Crystal  Space group  Case  Theory  Result
beta-dialuminium titanium pentaoxide  -  Ru at the Al position, substituted fraction x = 1/12  LDA  net spin moment of the cell 0.999 μB; largest spin moment on one atom 0.742 μB
Si11C  Pmm2, orthorhombic  As at the Si position (site 5 of 7), substituted fraction x = 1/44  SevenNet-0 (machine-learned potential)  substitution energy -0.40 eV